Computed values

Task: estimate the GGA-PBE result for Y2ScInN4 [I4/mmm].
Answer: cell volume per atom 14 A^3/atom

Q: What does PET-OMat-S+D3(BJ) (machine-learned potential) give for AuCuI2 [P3m1, No. 156]?
A: The cell volume per atom is 30 A^3/atom.

Task: estimate the PET-OMAD-S (machine-learned potential) result for Sn2GeSi [R3m, No. 160].
Answer: cell volume per atom 28 A^3/atom

Q: What does DFT-LDA give for WMo3O12 [Amm2, No. 38]?
A: The cell volume per atom is 12 A^3/atom.

Q: What does PET-OMat-S (machine-learned potential) give for TiWAl4 [Amm2, No. 38]?
A: The cell volume per atom is 16 A^3/atom.

Q: What does GGA-PBEsol give for CoNiSi4 [R-3m]?
A: The cell volume per atom is 13 A^3/atom.

Task: estimate the optB88-vdW result for HfTi3O8 [I-42m].
Answer: cell volume per atom 10 A^3/atom

Q: What does PBE+D3(BJ) give for MgZnSnO4 [Pmc2_1, No. 26]?
A: The cell volume per atom is 12 A^3/atom.

Q: What does MS2 give for Li4SO [P4/mmm, No. 123]?
A: The cell volume per atom is 12 A^3/atom.

Q: What does GGA-PBEsol give for CdSnS2 [P4/mmm, No. 123]?
A: The cell volume per atom is 21 A^3/atom.

Task: estimate the vdW-DF result for Cd6Te2S3Se [Cm, No. 8].
Answer: cell volume per atom 32 A^3/atom

Task: estimate the GGA-PBEsol result for CdZn2O3 [Imm2, No. 44].
Answer: cell volume per atom 13 A^3/atom